Simulation summary

| Crystal | Case | Theory | Remark | Result |
|---|---|---|---|---|
| amorphous InGaZnO4 with 6.9 OH per nm² | reaction O-H* + O-HfCl3* → (O)2HfCl2* + HCl (later ligand exchange; following O-H* + HfCl4 → O-HfCl3* + HCl; the grafted Hf is bonded to one O and one OH of the surface), 1.16 nm² cell | r²SCAN+rVV10 | this method missed its lab check on barriers; a higher saddle may lie on the way; no saddle was found; one patch of a glass that a learned potential made | activation barrier 1.57 eV |
| amorphous Al2O3 surface bearing 7.2 OH groups per nm² | reaction aniline → NHPh* + H* (by N-H scission), simulation cell cross-section 1.11 nm² | rev-vdW-DF2//r²SCAN+rVV10 | r2SCAN+rVV10 missed its lab check on barriers; one patch of a glass that a learned potential made; other bonds change too; the slab has a lower form | activation barrier (from the adsorbed state) 1.29 eV; transition-state energy (relative to the separated reactants) -0.04 eV |